Simulation summary

Within GGA-PBEsol, a Sc4RuPd3(110) slab [P4/mmm] (4.5 Å thick) is found to have a work function Φ of 3.66 eV.
Neutral interstitial In (In_i) in MgLa2InN [P4/mmm] (30-atom simulation cell, with respect to the elemental phases) was studied in PET-OMAD-S (machine-learned potential), where its formation energy equals 1.98 eV.
Within GGA-PBEsol, the (10-10) surface of Hf4In2BN [P-3m1] (11.5 Å film) is found to have a work function Φ of 3.73 eV.
Within rVV10, a 2D sheet of USb2O6 [C2/m] (1-layer-thick film) is found to have a cleavage energy of 0.67 J/m2.